Computed values

crystal	space group	method	result
MgTi5Rh6	Immm	r2SCAN meta-GGA	V_zz(Mg) -0.29 ×10²¹ V/m²; asymmetry parameter of the electric field gradient at Mg 0.14; absolute value of eQV_zz/h at the magnesium nucleus 1.42 MHz; frequency of the uppermost Mg NQR line 0.423 MHz
NiAsP	#198	r2SCAN meta-GGA	V_zz(Ni) -2.80 ×10²¹ V/m²; asymmetry parameter of the electric field gradient at Ni 0.00; absolute value of eQV_zz/h at the nickel nucleus 11.0 MHz; frequency of the uppermost Ni NQR line 5.48 MHz; V_zz(As) 5.34 ×10²¹ V/m²; asymmetry parameter of the electric field gradient at As 0.00
K3Ba2PuO6	C2/m	r2SCAN+U	V_zz(Ba) 18.2 ×10²¹ V/m²; asymmetry parameter of the electric field gradient at Ba 0.12; absolute value of eQV_zz/h at the barium nucleus 104 MHz; frequency of the uppermost Ba NQR line 52.0 MHz
Y3GeTe2	#71	r2SCAN+rVV10	V_zz(Ge) 4.53 ×10²¹ V/m²; asymmetry parameter of the electric field gradient at Ge 0.42; absolute value of eQV_zz/h at the germanium nucleus 21.5 MHz; frequency of the uppermost Ge NQR line 3.53 MHz; V_zz(Te) -4.66 ×10²¹ V/m²; asymmetry parameter of the electric field gradient at Te 0.47
C16H16N2O4S	#4	r2SCAN+rVV10	V_zz(S) 2.81 ×10²¹ V/m²; asymmetry parameter of the electric field gradient at S 0.52; absolute value of eQV_zz/h at the sulfur nucleus 4.72 MHz; frequency of the uppermost S NQR line 2.47 MHz
Ca3MnGa3Ge2	#189	r2SCAN meta-GGA	V_zz(Ge) -15.3 ×10²¹ V/m²; asymmetry parameter of the electric field gradient at Ge 0.05; absolute value of eQV_zz/h at the germanium nucleus 72.6 MHz; frequency of the uppermost Ge NQR line 12.1 MHz
PtAuSb	#12	r2SCAN meta-GGA	V_zz(Sb) -2.99 ×10²¹ V/m²; asymmetry parameter of the electric field gradient at Sb 0.93; absolute value of eQV_zz/h at the antimony nucleus 39.3 MHz; frequency of the uppermost Sb NQR line 10.5 MHz
Na2Ti6O13	#12	r2SCAN meta-GGA	V_zz(Na) 1.16 ×10²¹ V/m²; asymmetry parameter of the electric field gradient at Na 0.70; absolute value of eQV_zz/h at the sodium nucleus 2.91 MHz; frequency of the uppermost Na NQR line 1.57 MHz
BaAg2SbAs	P4/nmm	r2SCAN+rVV10	V_zz(Ba) 0.77 ×10²¹ V/m²; asymmetry parameter of the electric field gradient at Ba 0.00; absolute value of eQV_zz/h at the barium nucleus 4.40 MHz; frequency of the uppermost Ba NQR line 2.20 MHz; V_zz(Sb) 3.81 ×10²¹ V/m²; asymmetry parameter of the electric field gradient at Sb 0.00
ZrBeSi	#194	r2SCAN meta-GGA	V_zz(Zr) -0.70 ×10²¹ V/m²; asymmetry parameter of the electric field gradient at Zr 0.00; absolute value of eQV_zz/h at the zirconium nucleus 2.99 MHz; frequency of the uppermost Zr NQR line 0.898 MHz; V_zz(Be) -0.01 ×10²¹ V/m²; V_zz(Si) 0.64 ×10²¹ V/m²
BaNiRuAs2	#119	r2SCAN meta-GGA	V_zz(Ba) -8.56 ×10²¹ V/m²; asymmetry parameter of the electric field gradient at Ba 0.00; absolute value of eQV_zz/h at the barium nucleus 48.9 MHz; frequency of the uppermost Ba NQR line 24.4 MHz; V_zz(Ni) 0.03 ×10²¹ V/m²; V_zz(Ru) -1.50 ×10²¹ V/m²
AgCuIn2Te2Se2	C2	r2SCAN+rVV10	V_zz(Te) -25.9 ×10²¹ V/m²; asymmetry parameter of the electric field gradient at Te 0.73; V_zz(Se) -15.9 ×10²¹ V/m²; asymmetry parameter of the electric field gradient at Se 0.54